{"formula": "aqueous Ge–Ge hydrolysis of the germanium model cluster Ge(GeH₃)₃–GeH₃", "case": "3 further explicit waters, in pure water, direct path with no adduct", "xc": "PBE0-D3(BJ)/SMD//B3LYP-D4", "remark": "this method missed its lab check; the change with temperature is unreliable; rough, as its top isn't a saddle; ωB97M-V's barriers for Ge and SiGe are far above those from measured etch rates", "log10 of the Eyring rate per bond in s⁻¹ (80 °C, in pure water)": -16.1, "log10 of the Eyring rate per bond in s⁻¹ (160 °C, in pure water)": -12.0}
{"formula": "Al₂Mg", "sg": "I4₁/amd", "xc": "TASK", "remark": "not checked against measurements", "ballistic conductance per area (across the (001) plane) [×10¹⁵ S/m²]": 0.806, "ballistic conductance per area (across the (100) plane) [×10¹⁵ S/m²]": 0.907, "ballistic conductance per area (across the (110) plane) [×10¹⁵ S/m²]": 0.939, "ballistic conductance per area (across the (101) plane) [×10¹⁵ S/m²]": 0.904, "ballistic conductance per area (across the (111) plane) [×10¹⁵ S/m²]": 0.937, "ballistic conductance per area (mean over all planes) [×10¹⁵ S/m²]": 0.886}